optB88-vdW//rev-vdW-DF2 predicts that the reaction Ru(hfac)* → Ru* + hfac* on Ru(0001) (hfac: hexafluoroacetylacetonate) (remark: the same calculation in rev-vdW-DF2 missed its lab check; an earlier saddle may be higher) has an E$_{TS}$ − E$_{IS}$, with the adsorbed reactant as initial state of 0.23 eV.
rev-vdW-DF2 predicts that the reaction MoH2Cp2* → MoH2(cyclo[CCHCHCHCH])(Cp)* + H* on Mo(110) precovered with 4.6 NH per nm² (supercell area of 1.75 nm²) (remark: this method missed its lab check on clean surfaces' barriers) has an E$_{TS}$ − E$_{IS}$, with the adsorbed reactant as initial state of 1.11 eV and an E$_{TS}$ relative to the gas-phase reactant of -2.74 eV.